DFT results

the reaction HCOOH* + I* → HCOO* + HI* on Mo(321) precovered with 5.4 I per nm², 1.11 nm² cell by optB88-vdW//rev-vdW-DF2 (remark: the same calculation in rev-vdW-DF2 missed its lab check on clean surfaces' barriers; the layer rearranges into a higher form than its reference, and a lower one may exist; the path's real top is probably higher; only an estimate, as no saddle converged; it binds differently on the clean surface) → energy of the transition state less that on the clean surface, both relative to the gas 2.07 eV
Hf1 O2 in P42/nmc, interstitial ruthenium atom by DFT-HSE06 (remark: this charge state isn't settled) → distance from the Ru atom to its nearest neighbour, O (charge +6) 1.82 Å
borosilicate glass with four B to 15 Si (modelled as Si30B8O72), one triplet O2 molecule, at one cell's bottleneck, in a ring of 7 Si, 3 B and 10 O atoms, centred 2.49 Å from the nearest atom of the undisturbed glass, closest contact O to O 2.65 Å, at the transition state by r²SCAN+rVV10 (remark: the glass is a bond-switching model; the search can miss sites where the gas takes an electron or reacts) → Bader charge of the molecule -0.02 e, share of the free molecule's spin that stays on it 0.99, bond length in the molecule 1.226 Å, largest displacement of an atom of the glass 0.26 Å, strain energy of the glass 0.11 eV
the reaction CH3CCCCH2* → CH3CC* + CH2C* on Al/Rh-terminated RhAl(110) precovered with 4.9 AlCl per nm², 1.01 nm² cell by RPBE//rev-vdW-DF2 → reverse activation barrier from the separately adsorbed products 0.99 eV, energy of the transition state less that on the clean surface, both relative to the gas 1.00 eV
Zr–O cleavage reaction Zr(OSiH3)2(OH)–OSiH3 + H2O2 in water (zirconium silicate cluster model, O–O bond unbroken), extra explicit waters: 3, etchant: 1 M, path: new group binds to the metal first by ωB97M-V/C-PCM//B3LYP-D4 (remark: this method missed its lab check; includes the metal's uptake of water; the metal may hold too few waters; forms with a further bridge, which can be much lower, were left out) → Gibbs energy of the third intermediate relative to the separated reactants (with the bond whole and a new group other than water on the metal, 25 °C) -28.5 kJ/mol, Gibbs energy of the fourth transition state relative to the separated reactants (Zr-O breaks, 25 °C) 11.4 kJ/mol, Gibbs energy of the product complex relative to the separated reactants (25 °C) -16.4 kJ/mol
NbSi2 in P6222, Ti migration by the interstitial mechanism by RPBE on r²SCAN geometries (remark: not checked against measurements) → migration barrier (along [001]) 0.47 eV, migration barrier (in all three dimensions) 0.65 eV, solution energy at the highest saddle (against bulk Ti) 4.23 eV
BAs (F-43m) with Mg replacing 1.56% of the B atoms (5.7×10²⁰ cm⁻³), non-SOC calculation, ordered array of neutral impurities, host at its undoped r2SCAN lattice constants by LAK on r²SCAN geometries (remark: the same calculation in HSE06 missed its lab check) → theoretical change in the band gap (undoped host with as many holes in jellium) 0.009 eV, optical effective mass (undoped host with as many holes in jellium) 0.338 m_e, unscreened plasma energy (undoped host with as many holes in jellium) 1.53 eV
reconstructed amorphous SiO2 with F, one impact of a neutral 15 eV Ar atom, incident along the normal, aimed at a point 0.1 Å from the highest atom, which is F, on a line that passes 0.10 Å from F 0.8 Å above the top and 1.02 Å from Si 0.4 Å below the top, slab at 0 K by r²SCAN molecular dynamics (remark: the total energy wasn't well conserved; one trajectory, not a mean; a learned potential made the glass) → greatest recoil energy of any of the slab's O atoms 1.39 eV, greatest recoil energy of any of the slab's Si atoms 2.43 eV, greatest recoil energy of any of the slab's F atoms 7.05 eV
ZrSiO4 in I41/amd, N on O's site next to N on O's site, charge +1, spin 1/2, about C1 symmetry, nucleus: O with 1 Si at 1.61 Å and 2 Zr at 2.15 to 2.31 Å, 2.83 Å from the atom with the most spin by DFT-HSE06 (remark: a lower, rearranged state exists) → principal ¹⁷O hyperfine value (smallest in size) -0.75 MHz, principal ¹⁷O hyperfine value (middle in size) -0.85 MHz, principal ¹⁷O hyperfine value (largest in size) -8.99 MHz, core-polarization part of the isotropic ¹⁷O hyperfine coupling 2.05 MHz
hydroxylated (0001) surface of hexagonal La2O3 with 10.0 OH groups per nm², Cl atom (bonded to 3 La of the surface; accepting an H bond from O) of reacted SiHCl3 (split into Cl2HSi (on O) and Cl (on La)), adsorption density 0.83 nm⁻² by r²SCAN ΔSCF on r²SCAN+rVV10 geometries (remark: not checked against measurements; one of several forms of this termination; the surface is metastable, as it has a lower form; other products may be lower) → initial-state part of the Cl 2p3/2 shift (relative to Cl bonded to Si in gaseous SiHCl3) -3.26 eV
BBr2OCH3 + CH3OH → BBr(OCH3)2 + HBr (gas-phase protonolysis) by transition-state theory with Eckart tunneling on ωB97M-V//ωB97X-D3(BJ) (remark: this method missed its lab check on rates) → log10 of the reaction probability per collision (100 °C, high-pressure limit) -6.2, log10 of the reaction probability per collision (200 °C, high-pressure limit) -6.1, log10 of the reaction probability per collision (300 °C, high-pressure limit) -6.0, log10 of the reaction probability per collision (400 °C, high-pressure limit) -6.0
bare Cu(111) surface, O atom (in CO; bonded to C) of the adsorbed product of the step Ni(CO)4 → Ni(CO)3* + CO*, adsorption density 1.14 nm⁻² by r²SCAN ΔSCF on r²SCAN+rVV10 geometries (remark: not checked against measurements; the product may have lower forms) → core-level O 1s binding-energy shift (relative to O bonded to C in gaseous Ni(CO)4, after adding the adsorbate-free surface's work function) -4.12 eV, initial-state part of the O 1s shift (relative to O bonded to C in gaseous Ni(CO)4, after adding the adsorbate-free surface's work function) -0.42 eV, final-state (screening) part of the O 1s shift (relative to O bonded to C in gaseous Ni(CO)4, after adding the adsorbate-free surface's work function) -3.70 eV
cleavage of the Si–Ge bond by aqueous NH2O⁻ in the SiH3-GeH3 cluster model of SiGe, 1 M etchant, 3 more waters treated explicitly, associative channel by PBE0-D3(BJ)/SMD//B3LYP-D4 (remark: this method missed its lab check) → Gibbs energy of the reactant complex relative to the separated reactants (25 °C) 28.1 kJ/mol, Gibbs energy of the first transition state relative to the separated reactants (Si-O forms, 25 °C) 33.5 kJ/mol, Gibbs energy of the first intermediate relative to the separated reactants (adduct, 25 °C) 5.9 kJ/mol, Gibbs energy of the second intermediate relative to the separated reactants (with the bond broken and a new group on the center, 25 °C) 18.1 kJ/mol, Gibbs energy of the third transition state relative to the separated reactants (H transfer, 25 °C) 51.7 kJ/mol, Gibbs energy of the product complex relative to the separated reactants (25 °C) -44.1 kJ/mol
B diffusion along the Σ7 (321)[-111] symmetric tilt grain boundary in bcc W by RPBE (remark: the same calculation in r2SCAN missed its lab check) → energy of the substitutional B above the most stable state of B there 1.80 eV, energy of the interstitial B above the most stable state of B there 0.00 eV
Mo(N(CH3)2)4(NH3)* ⟶ Mo(N(CH3)2)4(NH2)* + H* at the Mo/N-terminated β-phase Mo2N(001) surface by optB88-vdW//rev-vdW-DF2 (remark: this method puts whole depositions too far uphill) → reaction energy (each species adsorbed separately) -1.27 eV
WS2 multilayer of 6 layers in the AbA BcB AbA CaC BcB CaC stacking order, bottom-up stacking notation, uppercase anions by r²SCAN+rVV10 (remark: not checked against measurements) → share of the valence band maximum on layer 6 from the bottom 0.00 %, conduction band minimum relative to the vacuum above (at 0.53 of the way from Γ to K) -4.065 eV, share of the conduction band minimum on layer 1 from the bottom 1 %, share of the conduction band minimum on layer 2 from the bottom 3 %, share of the conduction band minimum on layer 3 from the bottom 12 %, share of the conduction band minimum on layer 4 from the bottom 30 %
the reaction CH3OH* + F* → CH3O* + HF* on Rh(111) precovered with 9.9 F per nm², 1.01 nm² cell by r²SCAN+rVV10//rev-vdW-DF2 (remark: the same calculation in rev-vdW-DF2 missed its lab check on clean surfaces' barriers; an adsorbed state may be short-lived; the slab's lower magnetic state isn't used) → reverse activation barrier from the separately adsorbed products 1.39 eV
bare GaP(110), etch step COF2(g) → COF (on 1 P) + F (on 1 Ga) (COF2 breaking its C-F bond), 1.25 nm² cell by r²SCAN+rVV10 (remark: the saddle covers only a later part of the step) → F-C distance at the transition state (a bond that the reaction breaks) 1.62 Å, lower bound on the transition state's imaginary frequency 183 cm-1
SiH2Cl2 + HBr → SiHBrCl2 + H2 (gas-phase protonolysis) by ωB97M-V//ωB97X-D3(BJ) → Eckart tunneling factor at the highest transition state (100 °C) 1.6, Eckart tunneling factor at the highest transition state (200 °C) 1.3, Eckart tunneling factor at the highest transition state (300 °C) 1.2, Eckart tunneling factor at the highest transition state (400 °C) 1.1
pyridine adsorbed on bare Si(111), with adatoms and rest atoms (2×2), 0.65 intact molecules per nm² by RPBE-D3//r²SCAN+rVV10 (remark: the same calculation in r2SCAN+rVV10 missed its lab check) → adsorption energy (negative if bound) -1.00 eV
Si2 Ta1 in P6222, suspended (10-11)-oriented film, 0.43 nm in thickness,, 11 atomic planes, both surfaces truncated at the Si plane 0.67 Å above the next Si plane, current in the [11-2-3] direction at 300 K by RPBE on rescaled r²SCAN geometries (remark: not checked against measurements; functionals differ widely on its moments) → ballistic conductance per width 1.67 G₀/nm, ballistic conductance per cross-sectional area 0.299 ×10¹⁵ S/m², ratio to the bulk's ballistic conductance per area 0.805, ratio to the bulk's conductivity (at the same constant relaxation time) 0.313, share of the ballistic conductance in the majority spin channel 50 %
Al1 C1 V2 in P63/mmc, diffusion of interstitial chlorine by r²SCAN+rVV10 on rescaled r²SCAN geometries (remark: not checked against measurements) → migration barrier for diffusion in three dimensions (without zero-point energy) 4.81 eV, migration barrier for diffusion in three dimensions (with zero-point energy from r2SCAN) 4.81 eV
Al1 Ga3 P4 in P-43m, lithium replacing aluminum, ordered structure, atoms exchanged with the bulk elements by rev-vdW-DF2 with HSE06 band edges (remark: not checked against measurements) → formation energy with Fermi level in mid gap 1.43 eV, most stable charge with Fermi level in mid gap -2 e
the reaction SiH3F* → SiH2F* + H* on Si-terminated ZrSi2(021) (axes c < a < b) by optB88-vdW//rev-vdW-DF2 (remark: the same calculation in rev-vdW-DF2 missed its lab check; the barrier may be too low, as DFT didn't follow the whole path) → activation barrier from the adsorbed reactant 0.31 eV, energy of the transition state relative to the gas-phase reactant -0.18 eV
Si vacancy near the interface of nitrided SiO2 on the polar faces of 4H-SiC, 6.4 Å into the 4H-SiC from interface 2, the C face, (000-1), of 4H-SiC against nitrided SiO2, at a site bonded to 4 C by DFT-r2SCAN (remark: one site in one model; the defect moves or rebonds away from this site; the same calculation in HSE06 missed its lab check) → effective correlation energy U (charge +1) 0.70 eV, effective correlation energy U (charge 0) -0.48 eV, effective correlation energy U (charge -1) 0.79 eV
amorphous-SiO2/β-Ga2O3(001) stack, O atom (bonded to 2 Si at 1.60 to 1.61 Å with an angle of 134°; 6.0 Å into the amorphous SiO2 from the interface) in a stack by HSE06 ΔSCF (remark: atoms' shifts narrowly missed their lab check; one small model of the interface; includes this model's interface dipole) → core-level O 1s binding-energy shift (relative to the mean line inside the β-Ga2O3) 0.71 eV
a-InGaZnO (In:Ga:Zn = 1:3:6), Zn atom (bonded to 4 O at 1.93 to 2.02 Å) (the higher in coupling of 2 such), quenched sample no. 7, free of defects by DFT-r2SCAN (remark: such values missed their lab check; a learned potential made the glass) → quadrupole coupling C_Q of ⁶⁷Zn 16.6 MHz, field-gradient asymmetry η 0.67
C_O+F near the a-SiO2/a-InGaZnO4 interface (model 2), within non-crystalline InGaZnO4, 3.7 Å from interface no. 1 by TASK (remark: one site in one model; shallow levels aren't counted; includes a wider rearrangement of the stack) → stable charge with the Fermi level at the VBM of amorphous InGaZnO4 5 e, stable charge with the Fermi level at the CBM of amorphous InGaZnO4 1 e
amorphous In-Ga-Zn oxide (In:Ga:Zn = 1:4:1), O atom (bonded to 2 In and 1 Zn; 3.38 Å from the defect) at interstitial H (charge -1; as H on metal; nearest metals Ga at 1.7 Å, Zn at 1.9 Å, Zn at 2.6 Å, Ga at 3.1 Å and Ga at 3.3 Å) by LAK on r²SCAN geometries (remark: such values missed their lab check; a learned potential made the glass; usually not the lowest form at this charge) → quadrupole coupling C_Q of ¹⁷O 5.06 MHz
unsupported 6-cation-layer (010) slab cleaved from ferroelectric o-ZrO2 (Pca21), polar c axis, coverage of 2 NH3 per 27 Å² on each face by one-shot HSE06 on r²SCAN+rVV10 orbitals and geometries (remark: this method missed its lab check; sensitive to the arrangement of H; the k-mesh can miss a band edge) → ionisation energy (from the bulk band edge, mean of both faces) 5.29 eV
CH3CH2I* dissociation into CH2CH2I* + H* on the Ru(0001) surface at an acac coverage of 2.5 nm⁻², 1.59 nm² cell, acac: acetylacetonate by rev-vdW-DF2 (remark: this method missed its lab check on clean surfaces' barriers; the barrier may be too high, as the path starts above the reactants' lowest state; the clean surface's cell may differ in width; the clean surface's value is doubtful) → energy of the transition state less that on the clean surface, both relative to the gas 1.93 eV
polar orthorhombic Hf0.5Zr0.5O2 (space group 29) with cation-site Ga at 12.5% and compensating O vacancies on 3.12% of the O sublattice, (001) film, 0% biaxial strain, Hf14Zr14Ga4O62 SQS cell, homogeneous polarization switching via Pbcm with O crossing the cation planes by DFT-r2SCAN (remark: not checked against measurements; includes an atom's hop to another site) → switching barrier 161.1 meV per formula unit, energy of the reversed state relative to the start, with the dopants left in place 17.2 meV per formula unit, spontaneous polarization (half the charge switched along c) 77.5 μC/cm²